Calculated properties

Formula	Symmetry	Method	CIELAB lightness	Redness (a*)	CIELAB b*	C*
Sr2Cu4ZnGa3	P-4m2	r2SCAN	88	-3	6	7